We ran r2SCAN meta-GGA on Sr2Au3In5 [No. 36] and found that its Fermi-level density of states is 0.39 per eV per atom.
When TlBa7(BO3)6 [No. 148] is calculated with r2SCAN meta-GGA, the Fermi-level density of states is 0.37 per eV per atom.
When VCuZn [Cmme] is calculated with r2SCAN meta-GGA, the Fermi-level density of states is 0.59 per eV per atom.
We ran r2SCAN meta-GGA on MnPt12Cu3 [No. 123] and found that its Fermi-level density of states is 0.78 per eV per atom.